Formula  Space group  System  Functional  Remark  Result
transition state of the gas-phase protolysis SiH3N(CH3)2 + (CH3)3CNH2 → SiH2(N(CH3)2)(NHC(CH3)3) + H2  -  S = 0 pathway  ωB97X-D3(BJ)  -  forming H–H bond length 1.11 Å; Mayer bond-order index for the developing H-H bond 0.45
transition state of the gas-phase reaction MoH2Cp2 + HOSiH2OSiH2OH → MoH(OSiH2OSiH2OH)Cp2 + H2  -  singlet path; path: direct proton transfer from the second OH; second reactant: a molecular model of a pair of neighbouring silanols; surface modeled: silica  ωB97X-D3(BJ)  -  interatomic distance R(Mo-O) of the incipient bond 4.12 Å; Mayer bond order of the forming Mo-O bond 0.00; forming H–H bond length 0.80 Å; Mayer bond-order index for the developing H-H bond 0.77; interatomic distance R(H-O) of the incipient bond 1.78 Å; Mayer bond order of the forming H-O bond 0.11
B₂H₆ on the chlorinated monoclinic HfO₂ (1̄11) surface (Cl: 2.3 terminal, 6.9 bridging per nm²)  -  molecularly adsorbed at 0.76 per nm²  r2SCAN+rVV10  not checked against measurements  ΔE_ads (negative means binding) -0.23 eV
oxygen vacancy near the a-Al₂O₃/β-Ga₂O₃(2̄01) interface  -  6.0 Å into the β-Ga2O3 from interface 2, total charge +1, reaction: H in the O vacancy → the vacancy + H on a nearby anion  HSE06  one path at one site in one model; not checked against measurements  activation barrier in the forward direction 1.86 eV; backward barrier 0.94 eV; reaction energy ΔE_r (E_FS − E_IS) 0.92 eV
amorphous InGaZnO4 with 6.9 OH per nm²  -  band of the bend of OH bonded to Al and Zn (mixed with the bend of OH bonded to two Zn; the higher in wavenumber of 2 such; one mode per cell) at the reacting site after the step O-AlCl2* + H2O → O-AlCl(OH)* + HCl (earlier: AlCl3 monomer binds at O-H and loses Cl as HCl), 1.2 nm² cell  rev-vdW-DF2  not checked against measurements; one small patch, and a learned potential made the glass; the product may have lower forms  per-cell infrared absorption intensity for light polarized normal to the surface 27 km/mol
gas-phase dissociative electron attachment e⁻ + BMe2(tBu) → BMe(tBu) + CH3⁻  -  -  PBE0-D3(BJ)//ωB97X-D3(BJ)  not checked against measurements  thermochemical onset at 0 K 4.35 eV
BAs (F-43m) with Ge on 3.12% of the B sites (1.1×10²¹ cm⁻³)  -  periodic array of neutral dopants, at the undoped r2SCAN lattice, no spin-orbit coupling  r2SCAN  not checked against measurements  Fermi velocity relative to that of the undoped band, corrected for supercell zone folding 1.01; spectral weight of the unfolded band at the Fermi surface 85 %; germanium admixture in the band at the Fermi energy 8.1 %; host band weight on the substitution site before doping (at the Fermi surface) 1.4 %
amorphous HfAl2O5  -  reaction Al-O + HCl → Al-Cl + H-O of one molecule with one Al-O bond, at one 1.8 Å bond picked for a low transition state and for a low product, with the attacked Al bonded to 4 O, and the leaving O to 3 Al at angles of 120° and 131° to the bond  PBE0-D3(BJ) on r2SCAN+rVV10 geometries  the same calculation in r2SCAN+rVV10 missed its lab check on reaction energies; a learned potential made the glass; other bonds change too; the search is unsure in glasses with a metal; the molecule falls apart with no barrier; includes a lasting rearrangement of the glass  reaction energy relative to the gas-phase molecule and the pristine glass (negative = exothermic) -0.59 eV
SiO2 on Si0.5Ge0.5(001) strained to Si  -  Si dangling bond (backed by two Si and one Ge, a centre of the Pb family) near the interface, 0.9 Å into the Si0.5Ge0.5 from interface 1, total charge 0, reaction: Si-F + H2O → Si-OH + HF  RPBE  one path at one site in one model; the reactants have a lower arrangement; not checked against measurements  E_rel of the initial state (ref. charge-neutral passivated site alone and free H₂O) 0.68 eV
ClF3 adsorbed on bare InP(110)  -  coverage 0.68 per nm², intact  r2SCAN+rVV10  at best metastable, as a reacted form is lower in r2SCAN+rVV10  adsorbate charge state from Bader charge analysis (net charge, electron gain negative) -0.77 e; E_vac(after adsorption) − E_vac(before adsorption) 0.65 eV
O-transfer channel of the gas-phase CoCl₂ + N₂O reaction leading to CoOCl₂ + N₂  -  -  CCSD(T)//ωB97X-D3(BJ)  the same calculation in ωB97M-V missed its lab check on activation energies; a large T1 diagnostic; a far lower saddle may exist; its basis overbinds saddles with such heavy atoms, so the barrier is probably too low  enthalpy of activation at 298 K relative to the separated reactants on the quartet path 126.1 kJ mol⁻¹
TeO₂ in the amorphous state  -  reaction Te-O + NH3 → Te-NH2 + H-O of one molecule with one Te-O bond, representative scissile bond of 2.03 Å, attacked Te center 4-fold coordinated by O, departing O 2-fold by Te with a bond angle of 123°  r2SCAN+rVV10  barely checked against measurements; a learned potential made the glass; probably about 0.2 eV too low, to judge by coupled cluster on molecules; the attacked bond doesn't fully break  energy of the transition state with respect to the separated reactants (free molecule and glass) 2.19 eV
a-InGaZnO (In:Ga:Zn = 2:1:3)  -  O atom (bonded to 1 In, 1 Ga and 2 Zn; 3.65 Å from the defect) at interstitial H (charge +1; as a hydroxyl; nearest metals Zn at 2.4 Å, Zn at 2.4 Å, In at 2.5 Å, In at 2.6 Å and In at 2.7 Å)  r2SCAN  not checked against measurements; a learned potential made the glass; without the cell's charged background, about 0.2 eV higher per unit of positive charge; with the core hole its sign may differ  O 1s binding energy shift in the initial-state approximation, relative to the O mean in the pristine film -0.02 eV; defect-induced initial-state shift in the O 1s binding energy of the same atom 0.06 eV
TaSi₂ (tantalum disilicide)  P6₂22, No. 180  Re dissolved, element-rich limits at μ_i = μ_i(pure element) or where a vacancy formation energy reaches zero, other compounds neglected  r2SCAN  not checked against measurements  activation energy for interstitial diffusion at equilibrium under Ta-rich conditions, referenced to the most stable site 5.21 eV; activation energy for interstitial diffusion at equilibrium under Si-rich conditions, referenced to the most stable site 6.59 eV
orthorhombic antipolar ZrO₂ (space group No. 61, Pbca) containing terbium on 6.25% of its cation sites and charge-balancing oxygen vacancies on 1.56% of its O sites  -  unstressed, disorder represented by a single Zr₃₀Tb₂O₆₃ quasirandom cell  HSE06 on r2SCAN+rVV10 geometries  not checked against measurements; 4f levels left out  HOMO offset relative to the polar orthorhombic Pca2_1 phase, with levels aligned at the anions -0.11 eV; conduction band minimum relative to that of the polar Pca21 phase (aligned at the anions) -0.22 eV
amorphous In-Ga oxide (In:Ga = 1:5)  -  O atom (neighbours Ga at 1.86 Å (which has 4 O), Ga at 1.87 Å (4 O), In at 2.17 Å (6 O)), defect-free, quenched sample 8, 1 eV broadening, energy scale calibrated to ZnO's measured peak  LAK with a full core hole on r2SCAN geometries  not checked against measurements; a learned potential made the glass  absolute height of the 1st of 4 peaks in the oxygen K-edge absorption spectrum 0.95 Mb; O K-edge absorption cross section at the 2nd of 4 peaks 0.99 Mb; O K-edge XANES peak cross-section (peak 3 of 4) 0.38 Mb; O K-edge absorption cross section at the 4th of 4 peaks 0.32 Mb